DFT results

A two-dimensional structure of ordered MoTe0.5S1.5 (Cm, monoclinic) (1-layer slab) was studied in PBE+D3(BJ) (remark: doubtful), where its electron affinity equals 3.54 eV.

Within PBE, a (010)-oriented surface of AlGa5As6 (Cm, monoclinic) (6.1 Å thick film) is found to have an electron affinity of 4.75 eV.

The (11-20) surface of Ge2Si (P3m1) (7.9 Å film, hydrogen-capped) was studied in r²SCAN, where its electron affinity equals 3.21 eV.

In the lab, BaTe (cubic, Fm-3m) shows an electron affinity of 1.43 eV (298 K). Within HSE06@PBE, a (110)-oriented surface of rocksalt BaTe (Fm-3m, cubic) (7.5 Å thick film) is found to have an electron affinity of 2.42 eV.

Within LDA, the (110) surface of diamond cubic Si (Fd-3m) (3.8 Å film, hydrogen-capped) is found to have an electron affinity of 3.17 eV.

A sheet of WSeTe (P63mc) (1 layer) was studied in PBE+D3(BJ) (remark: doubtful), where its electron affinity equals 3.11 eV.

Experiment gives AlAs (zincblende, F-43m) an electron affinity of 3.5 eV (298 K). Within HSE06, the (10-10) surface of wurtzite AlAs (P63mc) (10.4 Å film) is found to have an electron affinity of 3.53 eV.

Within PBEsol, a two-dimensional structure of WSSe (P3m1, trigonal) (1-layer slab) (remark: doubtful) is found to have an electron affinity of 4.03 eV.

A (010)-oriented surface of In4AlP3Sb2 (Cm, monoclinic) (4.3 Å thick film) was studied in PBEsol, where its electron affinity equals 3.81 eV.

Within PBE, a (11-20)-oriented surface of SnPbSTe (R3m, rhombohedral) (4.4 Å thick film) is found to have an electron affinity of 3.43 eV.

In experiments on ZnS (cubic, F-43m), the electron affinity is 3.9 eV (298 K). A (10-10)-oriented surface of wurtzite ZnS (P6_3mc, hexagonal) (10.0 Å thick film) was studied in WC, where its electron affinity equals 3.94 eV.

Within LDA, a (110)-oriented surface of CuPN2 (I-42d, tetragonal) (7.7 Å thick film) is found to have an electron affinity of 4.49 eV.

Measurements on InN (P63mc) find an electron affinity of 5.8 eV. Within PBE, a (11-20)-oriented surface of InN (5.3 Å thick film) is found to have an electron affinity of 4.81 eV.

The (11-20) surface of BAlP2 (R3m) (5.3 Å film) was studied in PBE, where its electron affinity equals 3.96 eV.

Within optB86b-vdW, the (100) surface of YNbO4 (P21) (15.3 Å film) is found to have an electron affinity of 4.41 eV.

A (110)-oriented surface of TiSnS4 (Imma, orthorhombic) (7.6 Å thick film) was studied in LDA (remark: doubtful: the cells may differ in a second way, such as a distortion that only some of them made, so their differences needn't come from the stated change), where its electron affinity equals 5.58 eV.

A (11-20)-oriented surface of SrSnSe2 (R-3m, rhombohedral) (6.6 Å thick film) was studied in PBE, where its electron affinity equals 3.50 eV.

Within HSE06@PBE, a sheet of In10AlGaTe12 (remark: doubtful) is found to have an electron affinity of 3.66 eV.

As measured, Si3N4 (amorphous) has an electron affinity of 2.1 eV. A (0001)-oriented surface of beta-Si3N4 (5.8 Å thick film) was studied in LDA, where its electron affinity equals 4.04 eV.

A two-dimensional structure of 10H-PbI2 (P3m1, trigonal) (1-layer slab) was studied in PBE+D3(BJ), where its electron affinity equals 3.75 eV.

Within r²SCAN, a two-dimensional structure of Bi2Sb2Se3Te3 is found to have an electron affinity of 4.59 eV.

A (100)-oriented surface of CuBiSCl2 (Cmcm, orthorhombic) (8.0 Å thick film) was studied in HSEsol, where its electron affinity equals 4.39 eV.

Within LDA, a (010)-oriented surface of ordered Sn0.5Si0.5O2 (Cmmm, orthorhombic) (6.4 Å thick film) is found to have an electron affinity of 6.02 eV.

Within PBEsol, a slab cut parallel to the (100) plane of Al2O3 (film thickness ~12 Å) is found to have an electron affinity of 2.75 eV.